DFT results

* amorphous SiO$_{2}$ film surface with an areal OH density of 4.1/nm², reaction O-H* + Si(nPr)Cl3 → O-Si(nPr)Cl2* + HCl (Si(nPr)Cl3 = trichloro(propyl)silane), 1.45 nm² slab cell, gas phase at 10 Pa: transition-state theory on ωB97M-V//r²SCAN+rVV10 (remark: r2SCAN+rVV10 missed its lab check on sticking probabilities; one patch of a glass that a learned potential made; the slab has a lower form) log10 of the net rate per site in s⁻¹ at 150 °C, ignoring competing reactions -8.6, log10 of the net rate per site in s⁻¹ at 250 °C, ignoring competing reactions -7.4, log10 of the net rate per site in s⁻¹ at 350 °C, ignoring competing reactions -6.6, log10 of the net rate per site in s⁻¹ at 450 °C, ignoring competing reactions -6.0